{"compound": "Np", "space_group": "P4/nmm", "system": "+1% biaxial strain in the (001) plane", "method": "HSE06 hybrid DFT", "density of states within about 0.2 eV of the Fermi energy [states/eV per atom]": 1.101, "average Fermi velocity [10⁵ m/s]": 3.157, "strain energy E_s [meV/atom]": 7.751, "mean biaxial stress (tension positive) [GPa]": 6.747}
{"compound": "B20 chromium monosilicide", "system": "+3% biaxial strain parallel to (111), zero out-of-plane strain", "method": "BEEF-vdW", "remark": "doubtful: the average over energy may be far from the value at the Fermi level itself, and can even change the other way", "density of states within about 0.2 eV of the Fermi energy [states/eV per atom]": 1.184}
{"compound": "Ni7Rh", "space_group": "#225", "method": "PBEsol+SOC", "density of states within about 0.2 eV of the Fermi energy [states/eV per atom]": 1.700, "maximum spin magnetic moment on a single atom [Bohr magnetons]": 0.762, "magnitude of the largest atomic orbital magnetic moment [Bohr magnetons]": 0.064}
{"compound": "Sn4AgAuPd2", "space_group": "#164", "method": "vdW-DF3-opt2", "density of states within about 0.2 eV of the Fermi energy [states/eV per atom]": 0.380}
{"compound": "FeMn", "space_group": "#65", "system": "under biaxial strain of -2.4% in the (010) plane", "method": "DFT (PBEsol)", "remark": "doubtful", "density of states within about 0.2 eV of the Fermi energy [states/eV per atom]": 1.025, "maximum spin magnetic moment on a single atom [Bohr magnetons]": 1.300, "strain energy E_s [meV/atom]": 13.55, "mean biaxial stress (tension positive) [GPa]": -9.041}
{"compound": "UAgGa", "space_group": "P63/mmc", "method": "PBEsol+D3(BJ)-ATM", "density of states within about 0.2 eV of the Fermi energy [states/eV per atom]": 1.331, "spin polarisation in the vicinity of the Fermi level [%]": 48.03, "maximum spin magnetic moment on a single atom [Bohr magnetons]": 2.107}
{"compound": "AlInPt6", "space_group": "#123", "method": "DFT (PBEsol)", "density of states within about 0.2 eV of the Fermi energy [states/eV per atom]": 0.714, "G_VRH [GPa]": 82.70, "VRH-averaged elastic modulus E [GPa]": 222.5, "c11 [GPa]": 315.1, "c12 [GPa]": 209.6, "c13 [GPa]": 196.7}
{"compound": "Zr3TiC2Sn2", "space_group": "#156", "system": "+2.4% strain applied along the [11-20] axis", "method": "mTASK", "density of states within about 0.2 eV of the Fermi energy [states/eV per atom]": 0.374}
{"compound": "TaVSiC3", "space_group": "#156", "method": "mBEEF", "density of states within about 0.2 eV of the Fermi energy [states/eV per atom]": 0.448}
{"compound": "MoHf4", "space_group": "#69", "method": "rev-vdW-DF2", "density of states within about 0.2 eV of the Fermi energy [states/eV per atom]": 1.445}
{"compound": "Mo2GaC", "space_group": "P-6m2", "method": "r2SCAN meta-GGA", "remark": "doubtful: the average over energy may be far from the value at the Fermi level itself, and can even change the other way", "density of states within about 0.2 eV of the Fermi energy [states/eV per atom]": 0.550}
{"compound": "Nb", "space_group": "Im-3m", "system": "-2% uniaxial strain along [001]", "method": "PBEsol+SOC", "density of states within about 0.2 eV of the Fermi energy [states/eV per atom]": 1.540, "average Fermi velocity [10⁵ m/s]": 5.484, "strain energy E_s [meV/atom]": 3.473, "uniaxial tensile stress (negative in compression) [GPa]": -3.134}
{"compound": "Zr3Se", "space_group": "#63", "system": "+4.5% [010] uniaxial strain, lateral dimensions fixed", "method": "GFN1-xTB (tight binding)", "density of states within about 0.2 eV of the Fermi energy [states/eV per atom]": 3.519}
{"compound": "Cu2PtY3Mg3", "space_group": "#189", "method": "OFR2", "density of states within about 0.2 eV of the Fermi energy [states/eV per atom]": 0.991}
{"compound": "Al5Ni4Ru", "space_group": "#123", "system": "+1.5% [001] uniaxial strain, lateral dimensions fixed", "method": "DFT-LDA", "density of states within about 0.2 eV of the Fermi energy [states/eV per atom]": 0.437}
{"compound": "NiSi2P3", "space_group": "#44", "system": "-1.5% strain applied along the [001] axis", "method": "rMS-RPBEl", "density of states within about 0.2 eV of the Fermi energy [states/eV per atom]": 0.240}